Computed values

compound, space group, system, theory, theoretical band gap [eV]
monoclinic Si8Ge3C, Pm, -, GFN1-xTB (tight binding), 0.00
MgZnO2, -, "(11-20) film, about 8 Å thick ({110} on the underlying cubic axes), with Hg for the outermost Zn", PBE+D3(BJ), 1.69